First-principles data

* Ni6GaTe2 (I4mm): r2SCAN meta-GGA formation enthalpy -0.20 eV atom⁻¹
* LiC(112) with a NbSe2(0001) overlayer: r2SCAN+rVV10 with HSE06 band edges (remark: this method failed a lab check: a barrier's change between two metals on one substrate) Schottky barrier height for electrons 3.09 eV, Schottky barrier height for holes 1.55 eV
* amorphous Nb0.6Al0.4O2.1/4H-SiC stack: dielectric-dependent PBE0 (remark: a learned potential made the glass) calculated insulator bandgap E_g 5.63 eV
* ScAs(100)/BaCu2Se2(100): r2SCAN+rVV10 shortest distance across the interface 2.32 Å, interfacial dipole -0.331 eV
* Ag(111) bonded to In2O3(110) (bixbyite type): r2SCAN+rVV10 separation between the metal and substrate slabs 2.20 Å
* WSe2(0001)/SnF4(001) interface: r2SCAN+rVV10 with HSE06 band edges E_v(WSe2) - E_v(SnF4) 5.26 eV, E_c(WSe2) - E_c(SnF4) 1.13 eV
* RuAl(110) bonded to HfO2(001) (tetragonal zirconia type): r2SCAN+rVV10 with HSE06 band edges Schottky barrier height for electrons 1.87 eV
* CsAu(110)/InP(110): r2SCAN+rVV10 W_sep 0.609 J m⁻², shortest distance across the interface 2.83 Å, interfacial dipole -2.21 eV
* Sb2S3(101)/orthorhombic BaTiO3(100) interface, fit 2: r2SCAN+rVV10 with HSE06 band edges E_v(Sb2S3) - E_v(BaTiO3) 2.29 eV, E_c(Sb2S3) - E_c(BaTiO3) 0.563 eV
* cubic LaAlO3(110) with a Be(0001) overlayer, fit 2: r2SCAN+rVV10 with HSE06 band edges (remark: this method failed a lab check: a barrier's change between two metals on one substrate) Schottky barrier height for electrons 0.541 eV, Schottky barrier height for holes 4.33 eV
* CaF2(110)/NaLuS2(10-14) interface, fit 2: r2SCAN+rVV10 with HSE06 band edges E_v(CaF2) - E_v(NaLuS2) -4.50 eV, E_c(CaF2) - E_c(NaLuS2) 1.74 eV
* PtCoO2(0001)/NaF(100): r2SCAN+rVV10 (remark: this method failed a lab check: work of separation) W_sep 0.680 J m⁻²
* tetragonal MoO2(100)/Cu2MgSiS4(010): r2SCAN+rVV10 (remark: this method failed a lab check: work of separation) W_sep 0.438 J m⁻²
* Im-3m Mo(110) on Pnma Ni2Si(001), fit 3: r2SCAN+rVV10 W_sep 4.64 J m⁻², shortest distance across the interface 2.41 Å, V_CPD 0.206 eV
* SnS2(0001)/RbTmS2(10-14): r2SCAN+rVV10 W_sep 0.275 J m⁻², shortest distance across the interface 3.31 Å, interfacial dipole 0.535 eV
* Fm-3m Pb(100) on P63/mmc V2GaC(0001): r2SCAN+rVV10 W_sep 2.66 J m⁻², shortest distance across the interface 2.76 Å, V_CPD -1.05 eV